Simulation summary

With DFT (r2SCAN), we obtain for an O atom (bonded to 3 In and 1 Zn; 2.49 Å from the defect) at an O vacancy (charge +2; the missing O was bonded to 3 In and 1 Ga; nearest metals In at 1.7 Å, Ga at 2.5 Å, In at 2.5 Å, In at 2.6 Å and Zn at 3.0 Å) in InGaZnO₄ (amorphous, low density, 5.53 g/cm³) (remark: such values missed their lab check; a learned potential made the glass; includes a lasting rearrangement of the glass) a ¹⁷O NMR quadrupolar coupling parameter C_Q of 3.46 MHz and a quadrupolar asymmetry parameter ηQ of 0.64.